* Cl-transfer step from adsorbed SiCl4 to the Ir(111) surface, SiCl4* → SiCl3* + Cl*: r2SCAN+rVV10//rev-vdW-DF2 (remark: not checked against measurements) reaction energy (each species adsorbed separately) -1.77 eV
* reaction Rh(MeCp)* + H* → Rh* + MeCpH* on Rh(211), MeCpH: 1-methylcyclopentadiene: RPBE//rev-vdW-DF2 (remark: this method puts whole depositions too far uphill) reaction energy (each species adsorbed separately) 0.30 eV
* O-transfer step from adsorbed MoO2 to the Mo(111) surface, MoO2* → MoO* + O*: RPBE//rev-vdW-DF2 (remark: this method puts whole depositions too far uphill) reaction energy (each species adsorbed separately) 0.42 eV
* clean (0001) facet of Ru, reaction [C5H6O2]H* + RuCp2 → [C5H6O2]Ru(C5H5)* + CpH (RuCp2 = bis(cyclopentadienyl)ruthenium) at a full inhibitor layer of acetylacetone (enol) (bound by Hacac → C5H7O2* + ½ H2; 2.5 per nm²), less one molecule per cell,, 1.57 nm² cell: optB88-vdW//r2SCAN+rVV10 (remark: not checked against measurements) reaction energy (from the separated reactants to the separated products) -0.24 eV
* low-cristobalite SiO2(101) carrying 4.9 surface-bound NH2 species per nm², reaction NH2* + aniline → NHPh* + NH3, 1.63 nm² cell: optB88-vdW//r2SCAN+rVV10 (remark: not checked against measurements; the slab has a lower form; the surface is metastable, as it has a lower form) reaction energy (from the separated reactants to the adsorbed products) -0.77 eV, reaction energy (from the separated reactants to the separated products) -0.31 eV, desorption energy of the gaseous product 0.46 eV
* surface step SiN(ads) → N(ads) + Si(ads) on NiSi2(111) with Si termination: optB88-vdW//rev-vdW-DF2 (remark: not checked against measurements) reaction energy (each species adsorbed separately) 0.62 eV
* the reaction CH3NH2* → CH2NH2* + H* on Ni/Si-terminated NiSi(010) (axes b < a < c): optB88-vdW//rev-vdW-DF2 (remark: not checked against measurements) reaction energy (each species adsorbed separately) -0.38 eV
* F-transfer step from adsorbed SiF2(CH3)2 to the W(110) surface, SiF2(CH3)2* → SiF(CH3)2* + F*: rev-vdW-DF2 (remark: not checked against measurements) reaction energy (each species adsorbed separately) -0.49 eV
* otherwise hydrogen-terminated Si(110) surface, reaction SiH3* + H* → SiH2* + H2(g) (elimination from an adsorbed fragment; the group's H leaves with the other site's H) at two bonded surface atoms (Si-SiH3 and Si-H), 1.25 nm² cell: r2SCAN+rVV10 (remark: not checked against measurements; the path's product lies well above the lowest) reaction energy (to the separated products) 2.53 eV, reaction energy (to the adsorbed products, before desorption) 2.45 eV, desorption energy of the gaseous product 0.08 eV
* the reaction Si3H8* + F* → SiH3SiH2SiH2* + HF* on Si-terminated C54-TiSi2(111): RPBE//rev-vdW-DF2 (remark: not checked against measurements) reaction energy (each species adsorbed separately) 0.75 eV
* the reaction SiFI* → SiI* + F* on Ni-terminated δ-Ni2Si(100) (axes b < a < c): optB88-vdW//rev-vdW-DF2 (remark: not checked against measurements; an adsorbate has partly split; a bond is so stretched that an adsorbate may be little more than its pieces) reaction energy (each species adsorbed separately) 0.76 eV
* a-Al2O3 (7.2 OH/nm²), reaction HfCp2Me2 → Hf(C5H5)2Me* + Me* (HfCp2Me2 = bis(cyclopentadienyl)dimethylhafnium), 1.11 nm² cell: rev-vdW-DF2//r2SCAN+rVV10 (remark: not checked against measurements; one patch of a glass that a learned potential made; other bonds change too; the slab has a lower form) reaction energy (from the separated reactants to the adsorbed products, with the surface annealed) -1.29 eV
* RhSi(011) surface reaction cyclo[CH2CH2CH2CH2CH]* → cyclo[CH2CH2CH2CHCH]* + H* (MnP-type phase, silicon termination, unit cell with b < a < c): rev-vdW-DF2 (remark: not checked against measurements) reaction energy (each species adsorbed separately) 0.53 eV
* the reaction CCCHCHO* → CHCHCC* + O* on Cu(111): RPBE//rev-vdW-DF2 (remark: not checked against measurements) reaction energy (each species adsorbed separately) 1.19 eV
* the reaction W((CH3)3CN)2(N(CH3)2)2* → W((CH3)3CN)2(N(CH3)2)* + N(CH3)2* on Si-terminated tetragonal WSi2(112): r2SCAN+rVV10//rev-vdW-DF2 (remark: this method puts whole depositions too far uphill) reaction energy (each species adsorbed separately) -1.58 eV
* tetragonal SrTiO3(001) (clean, TiO2-terminated), etch step *Ti + *OH + HBr(g) → *Ti-Br + H2O(g) (HBr turning OH into H2O, with its Br going to Ti; once the site has reacted with 1 HBr), 1.21 nm² cell: rev-vdW-DF2//r2SCAN+rVV10 (remark: not checked against measurements; the reference surface relaxed to a lower form) reaction energy (from the separated reactants to the separated products) -0.22 eV, reaction energy (from the separated reactants to the adsorbed products, before desorption) -0.95 eV, desorption energy of the gaseous product 0.73 eV
* hydroxylated monoclinic ZrO2(-111), with 4.5 bridging OH per nm², reaction C4H12NSi* + H2 → C4H13NSi + H* at a full inhibitor layer of bis(dimethylamino)dimethylsilane (bound by SiMe2(NMe2)2 + H* → SiC4H12N* + C2H7N; 2.3 per nm²), 1.33 nm² cell: HSE06-D3(BJ)//r2SCAN+rVV10 (remark: r2SCAN+rVV10 missed its lab check on layers' densities and losses) reaction energy (from the separated reactants to the separated products) 2.30 eV
* the reaction ScCl2* + H* → ScCl* + HCl* on Al/Sc-terminated Al3Sc(111): RPBE//rev-vdW-DF2 (remark: this method puts whole depositions too far uphill) reaction energy (each species adsorbed separately) 2.52 eV
* elementary step CNH* + * → CN* + H* on Mo5Si3(110) with Si termination: r2SCAN+rVV10//rev-vdW-DF2 (remark: not checked against measurements) reaction energy (each species adsorbed separately) -0.44 eV
* dissociation of surface-bound cyclo[CCCHCHCH] into cyclo[CCCCHCH]* and H* on RuAl(100) terminated by Al: RPBE//rev-vdW-DF2 (remark: not checked against measurements) reaction energy (each species adsorbed separately) 1.34 eV
* *AlH(CH3)2 + *TiF4 → *AlH(CH3)2F + *TiF3 on Al-terminated Al3Ti(110): rev-vdW-DF2 (remark: this method puts whole depositions too far uphill) reaction energy (each species adsorbed separately) 0.51 eV
* hydroxylated m-HfO2(001) with 7.6 bridging OH groups per nm², reaction O-H* + O-MoO2Cl* → (O)2MoO2* + HCl (later ligand exchange; following O-H* + MoO2Cl2 → O-MoO2Cl* + HCl; the grafted Mo is bonded to two O and one OH of the surface), 1.06 nm² cell: r2SCAN+rVV10 (remark: not checked against measurements) reaction energy (to the separated products) 1.75 eV, reaction energy (to the separated products, at the best site found) 1.33 eV
* the reaction CuCl* → Cu* + Cl* on Al-terminated θ-CuAl2(001) precovered with 3.4 CH3CH(CH2)CH3 per nm², 1.46 nm² cell: optB88-vdW//rev-vdW-DF2 (remark: this method puts whole depositions too far uphill; the surface itself rearranges) reaction energy (each species adsorbed separately) -0.67 eV
* the reaction CH3CHCHC* → CH2CHCHC* + H* on Si-terminated ZrSi2(021) (axes c < a < b): optB88-vdW//rev-vdW-DF2 (remark: not checked against measurements) reaction energy (each species adsorbed separately) -0.11 eV
* the reaction Co(acac)2* + H* → Co(acac)* + Hacac* on Co/Si-terminated CoSi(100), Hacac: acetylacetone (enol), acac: acetylacetonate: rev-vdW-DF2 (remark: this method puts whole depositions too far uphill) reaction energy (each species adsorbed separately) -0.37 eV
* B- and P-doped silica glass with B:P:Si = 3:2:14 (simulated as Si28B6P4O75), reaction Si-O + H2 → Si-H + H-O of one molecule with one Si-O bond, mean over 3 typical bonds: r2SCAN+rVV10 (remark: this method missed its lab check on reaction energies; the glass is a bond-switching model) reaction energy (from the free gas and the empty glass, negative if favourable) 1.32 eV
* a-WO3 surface (4.1 OH nm⁻²) representing the native oxide of tungsten, reaction O-H* + HfCp2Me2 → O-Hf(C5H5)2Me* + CH4 (HfCp2Me2 = bis(cyclopentadienyl)dimethylhafnium), 1.46 nm² cell: optB88-vdW//r2SCAN+rVV10 (remark: not checked against measurements; one patch of a glass that a learned potential made) reaction energy (from the separated reactants to the adsorbed products) -3.31 eV, reaction energy (from the separated reactants to the separated products) -3.00 eV, desorption energy of the gaseous product 0.31 eV
* bare TiN(100), etch step *Ti + *NH2 + HBr(g) → *Ti-Br + NH3(g) (HBr turning NH2 into NH3; once the site has reacted with 2 HBr), 1.16 nm² cell: RPBE//r2SCAN+rVV10 (remark: not checked against measurements) reaction energy (from the separated reactants to the separated products) -1.23 eV, reaction energy (from the separated reactants to the separated products, at the best site found) -1.31 eV, reaction energy (from the separated reactants to the adsorbed products, before desorption) -1.60 eV, desorption energy of the gaseous product 0.37 eV
* decomposition of SiCl2OH* to SiCl2* + OH* on the Si-terminated (10-11) facet of hexagonal-phase MoSi2: rev-vdW-DF2 (remark: not checked against measurements) reaction energy (each species adsorbed separately) -0.11 eV